Serenity (CCSD(T)-in-PBE projector embedding) gives the (CH3)(SiH3)NH molecule on a silicon–germanium surface dimer of (100)-oriented silicon strained by −1% a binding energy for molecular adsorption of 1.53 eV, a ΔE‡ for H migration of 0.772 eV, a binding energy for dissociative chemisorption of 2.79 eV and an energy of the intact adsorbate relative to the dissociated state of 1.26 eV.